DFT results

Calculations on a (11-20) surface slab of MnFe2Co (t ≈ 7 Å, outermost Mn atoms replaced with Re) with PBEsol (remark: doubtful) yield a density of states N(E) averaged over approximately EF ± 0.2 eV of 1.264 states/eV per atom, a spin polarisation near the Fermi level of -2.34 % and a maximum local spin moment of 2.508 Bohr magnetons.

With r2SCAN+D3(BJ)-ATM, we obtain for HfTiNbPd(110) surface (No. 99) (t_film = 4.6 Å) a density of states N(E) averaged over approximately EF ± 0.2 eV of 1.181 states/eV per atom.

With rMS-RPBEl, we obtain for YZrP2(10-10) surface (No. 166) (t_film = 7.7 Å) a density of states N(E) averaged over approximately EF ± 0.2 eV of 0.638 states/eV per atom.

With r²SCAN, we obtain for a (110) surface slab of Sc3Ru2Co (thickness ≈ 9 Å, indexed as {110} in the underlying cubic cell, Mg substituted for the outermost Co) a density of states N(E) averaged over approximately EF ± 0.2 eV of 0.788 states/eV per atom.

Calculations on Ni2As(111) surface (No. 225) (t_film = 6.2 Å) with HSEsol yield a density of states N(E) averaged over approximately EF ± 0.2 eV of 0.433 states/eV per atom.

Calculations on a two-dimensional (2D) nanosheet of HfTaS2Se2 (No. 8) (layer count 1) with r2SCAN+D3(BJ) yield a density of states N(E) averaged over approximately EF ± 0.2 eV of 0.380 states/eV per atom.

Calculations on the (0001) surface of Pt7Ag2 (P-31m) (20.7 Å film) with r2SCAN+SOC yield a density of states N(E) averaged over approximately EF ± 0.2 eV of 1.021 states/eV per atom.

With vdW-DF-C09, we obtain for Ni4InSb(010) surface (No. 63) (t_film = 8.7 Å) a density of states N(E) averaged over approximately EF ± 0.2 eV of 0.903 states/eV per atom.

Calculations on WAlN2 (P3m1) with PBEsol yield a density of states N(E) averaged over approximately EF ± 0.2 eV of 0.234 states/eV per atom, a GH of 98.23 GPa, a polycrystalline Young's modulus (Hill) of 260.9 GPa, an elastic modulus C11 of 366.0 GPa, an elastic modulus C12 of 186.4 GPa and an elastic modulus C13 of 163.7 GPa.

With PBEsol, we obtain for TaNb2Mo3(010) surface (No. 65) (t_film = 6.9 Å) a density of states N(E) averaged over approximately EF ± 0.2 eV of 1.035 states/eV per atom.

With r2SCAN-L, we obtain for a (110) surface slab of TaNiGa (film thickness ~12 Å) a density of states N(E) averaged over approximately EF ± 0.2 eV of 0.615 states/eV per atom.

Calculations on SrFe2ZrO6(110) surface (No. 31) (t_film = 8.8 Å) with optPBE-vdW (remark: not the ground state) yield a density of states N(E) averaged over approximately EF ± 0.2 eV of 0.321 states/eV per atom, a spin polarisation near the Fermi level of -88.50 % and a maximum local spin moment of 3.697 Bohr magnetons.

Calculations on Ca3Pd2Ag(110) surface (No. 123) (t_film = 5.0 Å) with HISS yield a density of states N(E) averaged over approximately EF ± 0.2 eV of 0.443 states/eV per atom.

With PBEsol, we obtain for La2RhGa(010) surface (No. 11) (t_film = 3.9 Å) a density of states N(E) averaged over approximately EF ± 0.2 eV of 0.950 states/eV per atom.

With r2SCAN+SOC, we obtain for Heusler ThAu2In(110) surface (t_film = 12.5 Å) a density of states N(E) averaged over approximately EF ± 0.2 eV of 0.548 states/eV per atom.

Calculations on a (100) surface slab of CuZn2Al (thickness: approx. 9 Å, indexing: ordered cell, substitution: Au for outermost Al) with PBEsol+D3(BJ) (remark: doubtful) yield a density of states N(E) averaged over approximately EF ± 0.2 eV of 0.275 states/eV per atom.

Calculations on Ca2Rh2Sb(100) surface (No. 15) (t_film = 19.2 Å) with r²SCAN yield a density of states N(E) averaged over approximately EF ± 0.2 eV of 0.348 states/eV per atom.

Calculations on Pd2CuAl (I4/mmm) with HSE06 yield a density of states N(E) averaged over approximately EF ± 0.2 eV of 0.188 states/eV per atom and an average vF of 12.61 10⁵ m/s.

Calculations on TaCo4Al5 (P4/mmm) with r2SCAN-L yield a density of states N(E) averaged over approximately EF ± 0.2 eV of 0.462 states/eV per atom.

Calculations on Ti8Zn(110) surface (No. 139) (t_film = 12.2 Å) with WC yield a density of states N(E) averaged over approximately EF ± 0.2 eV of 1.830 states/eV per atom.

Calculations on La2ScTe2S2 (No. 139) with OFR2 yield a density of states N(E) averaged over approximately EF ± 0.2 eV of 0.703 states/eV per atom.

With r²SCAN, we obtain for SrAgIn2(11-20) surface (No. 166) (t_film = 7.0 Å) a density of states N(E) averaged over approximately EF ± 0.2 eV of 0.537 states/eV per atom.

With MGGAC, we obtain for SrNiSi3(100) surface (No. 107) (t_film = 10.4 Å) a density of states N(E) averaged over approximately EF ± 0.2 eV of 0.371 states/eV per atom.

Calculations on Au3InSb2(100) surface (No. 139) (t_film = 7.9 Å) with SOGGA (remark: doubtful) yield a density of states N(E) averaged over approximately EF ± 0.2 eV of 0.592 states/eV per atom.

Calculations on Y2ScGe2(101) surface (No. 127) (t_film = 9.1 Å) with r²SCAN yield a density of states N(E) averaged over approximately EF ± 0.2 eV of 0.722 states/eV per atom.

With optB88-vdW, we obtain for the (100) surface of PdZrAs2 (P4/nmm) (5.8 Å film) (remark: doubtful) a density of states N(E) averaged over approximately EF ± 0.2 eV of 0.725 states/eV per atom.

With r2SCAN+D3(BJ), we obtain for the (101) surface of Mg8Bi (I4/mmm) (12.1 Å film) a density of states N(E) averaged over approximately EF ± 0.2 eV of 0.447 states/eV per atom.

Calculations on the (100) surface of AgAl (P4/nmm) (4.3 Å film) with r2SCAN+D3(BJ)+SOC (remark: doubtful) yield a density of states N(E) averaged over approximately EF ± 0.2 eV of 0.340 states/eV per atom.

Calculations on the (100) surface of Y2Zn2Al (P4/mbm) (10.4 Å film) with HSE06 yield a density of states N(E) averaged over approximately EF ± 0.2 eV of 0.765 states/eV per atom.

Calculations on HfPd2In (P4/mmm) with BEEF-vdW yield a density of states N(E) averaged over approximately EF ± 0.2 eV of 0.513 states/eV per atom and an average vF of 4.242 10⁵ m/s.

With PBEsol, we obtain for Sc2ZrCoCu2Al3 (No. 38) a density of states N(E) averaged over approximately EF ± 0.2 eV of 0.974 states/eV per atom, a GH of 42.33 GPa, a polycrystalline Young's modulus (Hill) of 113.3 GPa, a Poisson's ratio (Voigt–Reuss–Hill average) of 0.338, a longitudinal acoustic velocity (polycrystalline average) of 5.783 km/s and a vt (polycrystal) of 2.861 km/s.

Calculations on MnFe2Ni (No. 99) with HISS yield a density of states N(E) averaged over approximately EF ± 0.2 eV of 0.338 states/eV per atom, a spin polarisation near the Fermi level of -47.66 % and a maximum local spin moment of 3.675 Bohr magnetons.